We ran r2SCAN on the point defect Zr_Si in β-silicon nitride (net spin moment: 1 μB for charge -1, 0 μB for charge -2) (remark: such barriers missed their lab check, and real ones can be far lower) and found that its electron capture barrier Eb (classical, CCD, initial charge state q = -1) is 0.10 eV, its Marcus-theory energy barrier to electron capture, initial charge -1 is 0.12 eV and its activation barrier for capture of a hole at charge -2, Marcus model is 2.12 eV.
We ran DD-r2SCAN on Hg on Hf's site in monoclinic HfO2 (P21/c) (net spin 0 μB at charge +2 and 1 μB at charge +1) (remark: the host also self-traps holes; such barriers missed their lab check, and real ones can be far lower) and found that its classical barrier for hole capture at charge state +1 (configuration-coordinate diagram) is 0.01 eV and its activation barrier for capture of a hole at charge +1, Marcus model is 0.00 eV.
When B_Ga–V_Ga in alpha-gallium nitride (N↑ − N↓ equivalent to 3 μB at q = 0 and 2 μB at q = -1, higher-lying local minimum at q = -1) is calculated with r2SCAN (remark: the spin is unsure; from an extrapolated curve; such barriers missed their lab check, and real ones can be far lower), the electron capture barrier Eb (classical, CCD, initial charge state q = 0) is 1.02 eV.
We ran HSE06 on P_Si–H_i in 4H-silicon carbide (at the h site of Si, total magnetic moment 1 μ_B for q = +1 and 0 μ_B for q = 0, metastable configuration for q = 0) (remark: one charge is never the lowest (negative U); from an extrapolated curve; such barriers missed their lab check, and real ones can be far lower) and found that its electron capture barrier Eb (classical, CCD, initial charge state q = +1) is 1.07 eV.